Simulation summary

Within DFT (r2SCAN), a Ga atom (bonded to 4 O; to 5 O without the defect; 2.21 Å from the defect) at an O vacancy (charge +2; the missing O was bonded to 1 In, 1 Ga and 2 Zn; nearest metals Ga at 2.2 Å, In at 2.4 Å, Zn at 2.7 Å, Zn at 2.9 Å and Ga at 3.3 Å) in amorphous phase of InGaZnO4 (270 K/ps quench) (remark: not checked against measurements; a learned potential made the glass; without the cell's charged background, about 0.2 eV higher per unit of positive charge; with the core hole its sign may differ) is found to have an initial-state gallium 1s core-electron binding energy minus its mean value in the film without defects of 0.29 eV and an initial-state gallium 1s core-electron binding energy minus that of the same atom without the defect of 0.54 eV.
A Ga atom (bonded to 4 O; 3.81 Å from the defect) at an O vacancy holding two H (charge +2; as one H on metal and a hydroxyl; the missing O was bonded to 3 Ga; nearest metals Ga at 1.8 Å, Ga at 1.9 Å, Ga at 2.4 Å, Ga at 3.1 Å and Ga at 3.5 Å) in Ga2O3 in the amorphous phase was studied in DFT (r2SCAN) (remark: not checked against measurements; a learned potential made the glass; without the cell's charged background, about 0.2 eV higher per unit of positive charge; with the core hole its sign may differ), where its initial-state gallium 1s core-electron binding energy minus its mean value in the film without defects equals -0.27 eV and its initial-state gallium 1s core-electron binding energy minus that of the same atom without the defect equals -0.09 eV.